Calculated properties

| crystal | case | theory | remark | number of s electrons gained within the atom's sphere on introducing the defect |
|---|---|---|---|---|
| glassy Ga2O3 | Ga atom (with a share of the trapped electrons; neighbours O at 1.90, 1.90 and 1.91 Å; nearest metal Ga at 2.41 Å; 1.65 Å from the defect) at an O vacancy holding one H (charge -1; as H on metal; the missing O was bonded to 3 Ga; nearest metals Ga at 1.7 Å, Ga at 1.7 Å, Ga at 2.0 Å, Ga at 3.3 Å and Ga at 3.3 Å) | r2SCAN | a learned potential made the glass; metals trap two of the electrons | 0.15 |
| amorphous gallium-zinc oxide (1:5 Ga:Zn) | Ga atom (with a share of the trapped electrons; neighbours O at 1.85, 1.93 and 1.96 Å; nearest metal Ga at 2.58 Å; 1.58 Å from the defect) at an O vacancy holding one H (charge -1; as H on metal; the missing O was bonded to 2 Ga and 1 Zn; nearest metals Ga at 1.4 Å, Ga at 1.6 Å, Zn at 1.7 Å, Zn at 3.2 Å and Zn at 3.3 Å) | r2SCAN | a learned potential made the glass; it may ionize in a larger cell; metals trap two of the electrons, and in HSE06 such forms are almost never as stable as charge +1 | 0.13 |
| In-Ga-Zn oxide (amorphous, 2:1:2 metal atomic ratio) | In atom (with a share of the trapped electrons; neighbours O at 2.11, 2.13, 2.14 and 2.39 Å; nearest metal Ga at 3.00 Å; 1.9 Å from the defect) at an O vacancy (charge 0; the missing O was bonded to 2 In and 2 Ga; nearest metals In at 1.9 Å, Ga at 2.1 Å, Ga at 2.2 Å, In at 2.4 Å and Zn at 2.9 Å) | r2SCAN | a learned potential made the glass; it may ionize in a larger cell | 0.12 |
| amorphous gallium-zinc oxide (1:2 Ga:Zn) | Zn atom (with a share of the trapped electrons; neighbours O at 1.94, 2.08 and 2.15 Å; nearest metal Zn at 2.46 Å; 4.96 Å from the defect) at interstitial H (charge -1; as a hydroxyl; nearest metals Zn at 2.4 Å, Zn at 2.4 Å, Zn at 2.7 Å, Zn at 2.9 Å and Ga at 3.3 Å) | r2SCAN | a learned potential made the glass; metals trap two of the electrons, and in HSE06 such forms are almost never as stable as charge +1; includes a lasting rearrangement of the glass | 0.07 |
| amorphous indium-gallium oxide (1:5 In:Ga) | Ga atom (with a share of the trapped electrons; neighbours O at 1.93, 1.94 and 2.00 Å; nearest metal Ga at 2.41 Å; 2.58 Å from the defect) at interstitial H (charge -1; as a hydroxyl; nearest metals Ga at 2.3 Å, Ga at 2.5 Å, Ga at 2.6 Å, Ga at 2.7 Å and Ga at 2.9 Å) | r2SCAN | a learned potential made the glass; metals trap two of the electrons, and in HSE06 such forms are almost never as stable as charge +1; includes a lasting rearrangement of the glass | 0.09 |
| In-Ga-Zn oxide (amorphous, 2:3:1 metal atomic ratio) | In atom (with a share of the trapped electrons; neighbours O at 2.12, 2.23, 2.36 and 2.37 Å; nearest metal Zn at 2.66 Å; 3.88 Å from the defect) at an O vacancy with one H 6.0 Å away (charge -1; as H on metal; the missing O was bonded to 1 In and 2 Ga; the metals nearest to the vacant site are In at 2.0 Å, Zn at 2.3 Å, Ga at 2.5 Å, Ga at 3.0 Å and In at 3.1 Å) | r2SCAN | a learned potential made the glass; it may ionize in a larger cell; metals trap two of the electrons, and in HSE06 such forms are almost never as stable as charge +1 | 0.24 |
| amorphous indium-gallium oxide (3:1 In:Ga) | In atom (with a share of the trapped electrons; neighbours O at 2.18, 2.23, 2.25, 2.26 and 2.34 Å; nearest metal In at 2.78 Å; 1.97 Å from the defect) at an O vacancy with one H 2.3 Å away (charge -1; as H on metal; the missing O was bonded to 3 In; the metals nearest to the vacant site are In at 1.3 Å, In at 2.0 Å, In at 2.5 Å, In at 3.7 Å and In at 3.8 Å) | r2SCAN | a learned potential made the glass; the structure isn't a minimum in HSE06; it may ionize in a larger cell; metals trap two of the electrons, and in HSE06 such forms are almost never as stable as charge +1 | 0.10 |